Computed values

r2SCAN + SOC run on Ba2LaCu5S6 (#12) finished: r2SCAN gap with the coupling = 1.11 eV
r2SCAN + SOC run on CsLiZrS3 (Cmcm) finished: r2SCAN gap with the coupling = 1.64 eV
r2SCAN + SOC run on scheelite-type AgReO4 finished: r2SCAN gap with the coupling = 2.37 eV
r2SCAN + SOC run on Rb2Cr2O7 (#2) finished: r2SCAN gap with the coupling = 2.98 eV
r2SCAN + SOC run on PdSi3P4 (#121) finished: r2SCAN gap with the coupling = 0.46 eV
r2SCAN + SOC run on CsRbPdS2 (#44) finished: r2SCAN gap with the coupling = 1.29 eV
r2SCAN + SOC run on C13H11NO5 (P-1) finished: r2SCAN gap with the coupling = 2.25 eV
r2SCAN + SOC run on RbMo2O2F9 (#13) finished: r2SCAN gap with the coupling = 4.08 eV
r2SCAN + SOC run on C12H8N2O7S (#9) finished: r2SCAN gap with the coupling = 2.90 eV
r2SCAN + SOC run on C14H14BrNO5 (#4) finished: r2SCAN gap with the coupling = 1.99 eV
r2SCAN + SOC run on Cs5PS4Cl2 (#38) finished: r2SCAN gap with the coupling = 3.09 eV
r2SCAN + SOC run on C8H17B10NO (#4) finished: r2SCAN gap with the coupling = 4.20 eV
r2SCAN + SOC run on C8H6N2S6 (#14) finished: r2SCAN gap with the coupling = 0.62 eV
r2SCAN + SOC run on Li2Pb(OH)6 (#14) finished: r2SCAN gap with the coupling = 3.16 eV
r2SCAN + SOC run on K2NaPaBr8 (#10) finished: r2SCAN gap with the coupling = 0.85 eV
r2SCAN + SOC run on La3CuGeSe7 (#173) finished: r2SCAN gap with the coupling = 1.46 eV [measured: band gap = 2.0 eV (hexagonal, approximate value)]